PBEsol on rescaled r²SCAN geometries gives an unsupported (110) film with a thickness of 1.69 nm, made of ScAl2 (Fd-3m) (atomic layers: 13, termination: Al on both faces) (remark: not checked against measurements) an excess energy over the bulk crystal (0 K, surplus atoms referred to Al metal) of 0.195 eV/atom and an excess energy per nominal surface area (0 K, surplus atoms referred to Al metal) of 1.48 J/m². r²SCAN gives a free-standing [110] nanowire (d = 0.56 nm) of ZrAl3 (I4/mmm) (Strukturbericht D0₂₃, 8 atoms per translational repeat, stoichiometry Al6Zr2) (remark: not checked against measurements; partly reconstructed from the ideal cut; magnetic here, unlike the bulk, perhaps spuriously) an excess energy over the bulk crystal (0 K) of 1.360 eV/atom and an excess energy per nominal surface area (0 K) of 1.76 J/m². RPBE on rescaled r²SCAN geometries predicts that a free-standing [100] nanowire (d = 0.78 nm) of Mo3Si (Pm-3n) (16 atoms/cell, cell formula Mo12Si4) (remark: not checked against measurements) has an excess energy over the bulk crystal (0 K) of 1.297 eV/atom and an excess energy per nominal surface area (0 K) of 2.73 J/m². r²SCAN gives a free-standing 0.49 nm thick (111) film of ScAl (Pm-3m) (5 atomic layers, both faces Al-terminated) (remark: not checked against measurements; partly reconstructed from the ideal cut; magnetic here, unlike the bulk, perhaps spuriously) an excess energy over the bulk crystal (0 K, surplus atoms referred to Al metal) of 0.802 eV/atom and an excess energy per nominal surface area (0 K, surplus atoms referred to Al metal) of 1.63 J/m².